PBE0-D3(BJ)//ωB97X-D3(BJ) gives the gas-phase dissociative electron attachment e⁻ + WCl5(PMe3) → WCl4(PMe3)⁻ + Cl (remark: not checked against measurements) a thermochemical reaction threshold ΔE(0 K) of 0.70 eV.
r2SCAN+rVV10 gives H2S/aminated m-HfO2(001) (3.8 μ-NH2 and 3.8 μ-OH per nm²) (molecular adsorption, coverage 0.95 nm⁻²) (remark: the surface is metastable, as it has a lower form) a net charge of the adsorbed species by Bader partitioning of 0.01 e and an adsorption-induced vacuum level shift of -0.06 eV.